First-principles data

- clean Cu(111), ordered monolayer of the alkyne C12H5F17 (R-C≡CH → RCC* + ½ H2, R = 1H,1H,2H,2H-perfluorodecyl), molecular coverage 3.04 nm⁻², 1 per periodic cell: optB88-vdW on rev-vdW-DF2 geometries (remark: not checked against measurements; noisy by about 0.05 eV) bare-substrate work function 5.06 eV
- clean Ag(111), ordered monolayer of the phosphonic acid C18H39O3P (R-PO(OH)2 → RPO3H* + ½ H2, R = octadecyl), molecular coverage 3.97 nm⁻², 2 per periodic cell: optB88-vdW on rev-vdW-DF2 geometries (remark: not checked against measurements; noisy by about 0.05 eV) bare-substrate work function 4.80 eV
- bare (100)-oriented TiN surface, ordered monolayer of the thiol C12H26S (R-SH → RS* + ½ H2, R = dodecyl), molecular coverage 4.48 nm⁻², 2 per periodic cell: optB88-vdW on rev-vdW-DF2 geometries (remark: not checked against measurements; noisy by about 0.05 eV) bare-substrate work function 3.18 eV
- clean Au(111), ordered monolayer of the thiol C7H8S (R-SH → RS* + ½ H2, R = benzyl), molecular coverage 3.43 nm⁻², 1 per periodic cell: BEEF-vdW on rev-vdW-DF2 geometries (remark: not checked against measurements; without the herringbone reconstruction) bare-substrate work function 5.35 eV
- bare Mo(110), ordered monolayer of the thiol C8H18S (R-SH → RS* + ½ H2, R = octyl), 3.58 molecules per nm², 1 per cell: optB88-vdW on rev-vdW-DF2 geometries (remark: not checked against measurements; noisy by about 0.05 eV) bare-substrate work function 4.84 eV
- clean Ta(110), ordered monolayer of the phosphonic acid C12H27O3P (R-PO(OH)2 → RPO3H* + ½ H2, R = dodecyl), molecular coverage 5.21 nm⁻², 2 per periodic cell: optB88-vdW on rev-vdW-DF2 geometries (remark: not checked against measurements; noisy by about 0.05 eV) bare-substrate work function 4.99 eV
- clean W(110), ordered monolayer of the carboxylic acid C12H24O2 (R-COOH → RCOO* + ½ H2, R = undecyl), molecular coverage 3.54 nm⁻², 1 per periodic cell: r²SCAN+rVV10 on rev-vdW-DF2 geometries (remark: not checked against measurements) bare-substrate work function 5.02 eV
- clean Ru(0001), ordered monolayer of the carboxylic acid C9H18O2 (R-COOH → RCOO* + ½ H2, R = octyl), molecular coverage 4.54 nm⁻², 2 per periodic cell: optB88-vdW on rev-vdW-DF2 geometries (remark: not checked against measurements; noisy by about 0.05 eV) bare-substrate work function 5.32 eV